Calculated properties

GaIn$_{2}$N$_{5}$Sc$_{2}$ [C2/m], (100)-oriented surface, 18.4 Å thick layer; BLYP; work function 4.63 eV
AuFeLa$_{3}$ [C2/m], (010)-oriented surface, 5.7 Å thick layer; HSE (remark: doubtful); work function 2.53 eV
BCl$_{2}$CsO$_{3}$Zn$_{2}$ [R32], neutral B interstitial (B$_{i}$), 36-atom host supercell; r²SCAN; net spin moment of the cell 1 μB; largest spin moment on one atom 0.105 μB
SrP [P-62m], Si substituting for P (site 1 of 2), 1 in 18; r²SCAN; net spin moment of the cell 1 μB; largest spin moment on one atom 0.165 μB
BaHfS$_{3}$ (barium hafnium sulfide) [Cmmm], Nb incorporated on the Hf sublattice (Nb$_{Hf}$), 1/6 substitution; r²SCAN; substitution energy 2.37 eV
Cu$_{6}$PdPt$_{5}$ [P2/m]; GGA-PBEsol; bulk modulus 220 GPa
orthorhombic perovskite scandium aluminate, (100)-oriented surface, 5.2 Å thick layer; GGA-PBEsol; surface energy 1.69 J/m²
Al$_{3}$AsInSb$_{3}$ [P1], S incorporated on the As sublattice (S$_{As}$), 1/4 substitution; HSE; calculated widest gap near the Fermi level 0.680 eV; calculated gap between filled and empty levels 0.000 eV
Ag$_{5}$ScY$_{4}$ [P4/mmm]; HSE; density of states within about 0.2 eV of the Fermi level 0.519 states/eV per atom
Pu2Ni2Sn [P4/mbm], (100) surface, 7.0 Å film; HSE (remark: not the ground state); work function 2.98 eV
Pd$_{12}$W [Im$\bar{3}$], Co incorporated on the Pd sublattice (Co$_{Pd}$), 1/24 substitution; r²SCAN; substitution energy 0.25 eV
ScRu2Bi [Fm-3m], (110) surface, 4.5 Å film; GGA-PBEsol; calculated band gap 0.00 eV
NbS$_{3}$Se$_{3}$Ta$_{3}$ [Pm]; r²SCAN; transverse speed of sound in a polycrystal 2.416 km/s; elastic Debye temperature 297.4 K
hexagonal BaBr2 [P-62m], (10-10) surface, 21.9 Å film; GGA-PBEsol; calculated smallest direct gap 3.779 eV
Hf$_{2}$Sc$_{8}$Zr [P$\bar{1}$], (100)-oriented surface, 15.8 Å thick layer; PET-OMat-S (machine-learned potential); surface energy 1.06 J/m²
Co6Pd [I4/mmm], (100) surface, 3.8 Å film; PBEsol+DMFT; calculated band gap 0.00 eV
Fe$_{2}$V$_{3}$ [P4/mmm]; GGA-PBEsol; volume 11.7 Å³ per atom
AgIn$_{3}$P$_{2}$Te$_{2}$ [P$\bar{4}$m2], Pb incorporated on the In sublattice (Pb$_{In}$) (next to 2 P and 2 Te), 1/12 substitution; PET-OMat-S+D3(BJ) (machine-learned potential); substitution energy 1.12 eV
La$_{2}$O [P4/mmm], neutral O-site vacancy (V$_{O}$), 24-atom supercell, La-rich conditions; MACE-MPA-0 (machine-learned potential); formation energy 0.56 eV
Pt5NiAl9 [P3m1], neutral Ni-on-Al antisite (site 3 of 9), 45-atom cell; r²SCAN; density of states within about 0.4 eV of the Fermi level 0.248 states/eV per atom
Ca$_{2}$Pd$_{3}$, (110) surface slab, roughly 9 angstroms thick; r²SCAN; work function 3.54 eV
Ti2Mo6Al [C2/m], (110) surface, 8.3 Å film; r2SCAN+rVV10; work function 4.13 eV
SrSnF6 [Fm-3m], Pb substituting for Sn, 1 in 4; r²SCAN; calculated widest gap near the Fermi level 4.737 eV; calculated gap between filled and empty levels 4.737 eV
Ca3Ag2Al9 [C2/m], Ge substituting for Al (8-fold site), 1 in 18; PET-MAD-S 1.6 (machine-learned potential); substitution energy 0.03 eV
CrTa$_{12}$ [R$\bar{3}$m], (10$\bar{1}$1)-oriented surface, 4.6 Å thick layer; HSE; work function 4.07 eV
SnSe5 [C2/m], sheet, 4 layers; LDA; ionization energy 5.95 eV
AuZr$_{3}$ [P4/mmm], (110)-oriented surface, 6.8 Å thick layer; PET-OMAD-S (machine-learned potential); surface energy 1.51 J/m²
ScFe4Si2 [P42/mnm]; GGA-PBEsol; lattice constant a 6.794 Å; lattice constant c 3.704 Å; vs observed: a = 6.947, c = 3.796 Å (ZrFe4Si2 type, X-ray diffraction)
Ca$_{2}$Nb$_{3}$Ru$_{6}$Ta [I4mm]; SevenNet-l3i5 (machine-learned potential); bulk modulus 127 GPa
MoSeTe$_{3}$W [Pm]; LDA; density of states within about 0.4 eV of the Fermi level 0.322 states/eV per atom
S$_{3}$Sb$_{2}$Si$_{2}$Te$_{3}$ [P1]; HSEsol; onset of strong absorption (10 per μm) 1.864 eV; reflectance at 589 nm 47.17 %; refractive index at 589 nm 5.067; refractive index at 193 nm 1.547; extinction coefficient at 193 nm 2.033
InMg$_{5}$Pt$_{6}$ [Immm], (001)-oriented surface, 6.3 Å thick layer; LDA (remark: doubtful: it includes the strain energy of another functional's geometry); surface energy 1.88 J/m²